DFT results

Crystal  Symmetry  Case  Functional  Remark  Result
Sr₅InAl₈  R3̄m  In_Sr× (18-fold site), supercell size: 28 atoms, reference: pure elements  HSE06 hybrid DFT  doubtful: it includes the strain energy of another functional's geometry  formation energy 1.22 eV
TiRhP  P31m  Se_P (next to 6 Rh and 3 Ti), 1 of 9 replaced  r2SCAN meta-GGA  -  lattice constant a 6.284 Å; lattice constant c 3.671 Å; mean distance from the doped site to its 9 nearest neighbours 2.560 Å; change in volume per atom 1.551 %
Y₃PtZn₂  P3̄m1  (101̄0)-oriented surface, 8.5 Å thin film  r2SCAN+SOC  -  surface energy 1.21 J/m²
MoNiCu  P6̄m2  (112̄0)-oriented surface, 4.1 Å thin film  r2SCAN meta-GGA  -  work function 4.96 eV